First-principles data

Calculations on lithium metahafnate (Li2HfO3) (C2/m) with r2SCAN meta-GGA (remark: the crystal is unstable) yield an anodic limit vs. Li of 3.22 V and a reductive stability limit versus lithium metal of 0.52 V.